Computed values

* Be3ZnTe4 (P-43m), Ga substituting for Be, 1 in 12: DFT (r2SCAN) total spin magnetic moment of the cell 1 μ_B, largest local spin magnetic moment μ_spin 0.240 μ_B